Simulation summary

## bare Si(100), with buckled dimers (p(2×2)), surface Si atom (bonded to 3 Si, and to C of the adsorbate; 0.3 Å below the adsorbate-free surface's top heavy atom) beside intact adsorbed acetylacetone (enol), coverage 0.85 per nm²
r²SCAN ΔSCF on r²SCAN+rVV10 geometries results
remark: at best metastable, as a reacted form is lower
Si 2p3/2 BE (vs. E_vac of the adsorbate-free surface, one-point calibration to experiment): 104.25 eV
silicon 2p3/2 core-electron binding energy shift (ΔCEBE) from the same level in the substrate: 0.01 eV
Si 2p3/2 core-level shift excluding final-state screening, relative to the same line of the substrate: -0.15 eV
relaxation contribution to the Si 2p3/2 chemical shift with respect to the substrate peak: 0.16 eV